DFT results

When monoclinic Al4NP2As (Cm, no. 8) is calculated with LDA, the theoretical electronic gap between occupied and empty levels is 0.168 eV.

When YAgHfS4 (Imma) is calculated with HSE06, the formation enthalpy is -1.66 eV atom⁻¹.

We ran r2SCAN on a neutral Se vacancy (next to 3 Cd and 1 Mg) in MgCdSSe (Cm) (36-atom cell) and found that its mean outward NN displacement Δr around the defect is -0.356 Å and its maximum atomic displacement in the host lattice is 0.634 Å.

When the (001) face of orthorhombic NiLaGe2 (Cmcm, no. 63) (t_film = 8.4 Å) is calculated with LDA, the electron work function is 4.07 eV.

When a two-dimensional crystal of monoclinic SnZr2Hf2S10 (C2/m, no. 12) (layer count 2) is calculated with LDA, the directionally averaged hole effective mass (harmonic mean) is 0.329 m₀.

We ran AM05 on orthorhombic In3Pd (Cmcm, no. 63) (remark: doubtful: it includes the strain energy of another functional's geometry) and found that its formation enthalpy is -0.28 eV atom⁻¹.

We ran PBEsol+D3(BJ) on a neutral Se-on-Te antisite (site 1 of 4) in a sheet of BiSbTe2Se (20-atom cell) (remark: doubtful) and found that its electron affinity (EA) is 4.82 eV.

We ran PBEsol on a neutral Ge-on-Si antisite (site 4 of 5) in tetragonal GeSi2 (P-4m2, no. 115) (48-atom cell, Si-rich growth conditions) and found that its ΔEf is -0.02 eV.

When a neutral As vacancy in BaMgAsH (P4/nmm) (32-atom cell, from the pure elements) is calculated with PBEsol, the ΔEf is 3.41 eV.

We ran HSE06 on hexagonal La5Si3O (P63/mcm, no. 193) and found that its DOS within ~0.4 eV of EF is 0.401 states/eV per atom.

We ran PBEsol on orthorhombic Ta3VTi2Ge3 (Amm2, no. 38) and found that its DOS within ~0.4 eV of EF is 0.830 states/eV per atom and its energy of mixing ΔE_mix (reference states: TiTaGe and VTaGe, both in space group P-62m) is 16.43 meV per atom.

When the (11-20) surface of La2YSc (R3m) (7.0 Å film) is calculated with r2SCAN, the surface energy γ is 0.90 J m⁻².

When the neutral Hf self-interstitial in tetragonal Hf3Si2 (P4/mbm, no. 127) (30-atom cell, Hf-rich growth conditions) is calculated with PBEsol, the ΔEf is 5.54 eV.

When a neutral Cu-on-Hf antisite in cubic CuFeHf2 (Fm-3m, no. 225) (32 atoms per supercell) is calculated with PBEsol, the DOS within ~0.4 eV of EF is 0.723 states/eV per atom, the spin polarization near the Fermi level is 4.10 %, the total magnetization of the cell is 1.137 μ_B and the highest spin moment of any atom is 0.339 μ_B.

When the (001) face of cubic Ti4MgO8 (F-43m, no. 216) (t_film = 12.6 Å) is calculated with PBEsol+DMFT, the theoretical band gap is 0.00 eV.

When Sr2Pd5Au5 (Pmmm) is calculated with r2SCAN, the DOS within ~0.4 eV of EF is 0.417 states/eV per atom.

We ran LDA on the (010) face of triclinic ordered In0.5Ga0.5BAs2 (P1, no. 1) (t_film = 9.2 Å) and found that its electron affinity (EA) is 4.59 eV.

We ran r2SCAN on P substituting for Te (site 2 of 5) in monoclinic ordered Sn0.125Ge0.875Se0.375Te0.625 (Pm, no. 6) (substitution level 1/10) and found that its a-axis lattice constant is 8.824 Å, its cell length b is 4.052 Å, its c is 12.35 Å, its average distance from the impurity site to the 6 nearest atoms is 2.826 Å and its change in average atomic volume is -3.223 %.

We ran vdW-DF2 on the (10-10) face of hexagonal AlFe3Y2 (P63/mmc, no. 194) (t_film = 13.4 Å) and found that its magnetic moment per atom is 0.79 Bohr magnetons per atom.

We ran MACE-MPA-0 (machine-learned potential) on orthorhombic Pt2YSi (Pnma, no. 62) and found that its formation enthalpy is -1.18 eV atom⁻¹.

When the (100) surface of Cs2N3Br (P4/mbm) (12.5 Å film) is calculated with LAK, the electron affinity (EA) is 0.89 eV.

When a neutral N-on-C antisite (site 1 of 4) in monoclinic NbHf6C4N3 (Cm, no. 8) (42-atom supercell, elemental reference states) is calculated with PBEsol (remark: doubtful), the ΔEf is -1.97 eV.

We ran PBEsol on the (010) face of orthorhombic AuCaSr2 (Pnma, no. 62) (t_film = 15.5 Å) and found that its surface energy γ is 0.48 J m⁻².

We ran WC on the (101) face of tetragonal AlNaPo2 (I4/mcm, no. 140) (t_film = 10.7 Å) (remark: doubtful: it includes the strain energy of another functional's geometry) and found that its surface energy γ is 0.40 J m⁻².